DFT results

Crystal	Symmetry	Method	Remark	Result
Sc$_{3}$GeS$_{2}$	P$\bar{3}$m1, No. 164	PET-OMAD-S (machine-learned potential)	-	incompressibility 95 GPa
ZrSe$_{2}$	R$\bar{3}$m, No. 166	rVV10	without LO-TO splitting	highest phonon wavenumber at q = 0 (without LO–TO splitting) 246 1/cm